Simulation summary

Ti2Zr2Y (P4/mbm) | DFT-r2SCAN | reflectance (λ = 450 nm) 58 % | reflectance (λ = 550 nm) 59 % | reflectance (λ = 633 nm) 59 % | reflectance (λ = 650 nm) 59 %